First-principles data

With v2-sregTM, we obtain for trigonal Li1 S2 Y1 (#156) (remark: doubtful) an average electron effective mass of 0.90 mₑ.
Calculations on cubic yttrium niobate (#216) with r²SCAN+D3(BJ)-ATM yield an average electron effective mass of 0.94 mₑ.
Calculations on monoclinic Cs2 Li2 O4 Sn1 (#12) with revTPSS yield an average electron effective mass of 0.41 mₑ.
Calculations on RbLi2ScAs2 (P-3m1) with DFT (PBEsol) yield an average electron effective mass of 0.58 mₑ.
With WC, we obtain for cubic Ca1 Hg1 Na1 Sb1 (#216) an average electron effective mass of 0.16 mₑ.
With GLLB-SC, we obtain for tetragonal ordered Cd0.5Hg0.25Zn0.25Se (#115) an average electron effective mass of 0.07 mₑ.
With r2SCAN meta-GGA, we obtain for tetragonal Ag1 Al1 Ca2 Te4 (#121) an average electron effective mass of 0.23 mₑ.
Calculations on rhombohedral Bi1 Ga1 O6 Zn2 (#146) with HSE06 hybrid DFT yield an average electron effective mass of 0.23 mₑ.
Calculations on rhombohedral Cl6 K2 Pb1 Sn1 (#146) with DFT-LDA yield an average electron effective mass of 1.22 mₑ.
Calculations on triclinic cobalt orthovanadate (#2) with r2SCAN meta-GGA yield an average electron effective mass of 1.95 mₑ.
With HSE06 hybrid DFT, we obtain for W3MoSe4Te4 (Pmm2) (remark: doubtful) an average electron effective mass of 0.47 mₑ.
Calculations on Li2SiTe3 (Cc) with r2SCAN meta-GGA yield an average electron effective mass of 1.01 mₑ.
Calculations on cubic barium yttrium oxide (#227) with HISS+SOC yield an average electron effective mass of 0.48 mₑ.
With r²SCAN+rVV10, we obtain for rhombohedral Ag3 F7 Ti1 (#160) an average electron effective mass of 0.67 mₑ.
With r2SCAN meta-GGA, we obtain for tetragonal ordered BeCd0.5Hg0.5S2 (#82) an average electron effective mass of 0.27 mₑ.
With rVV10, we obtain for Ag2WTe4 (I-42m) an average electron effective mass of 0.59 mₑ.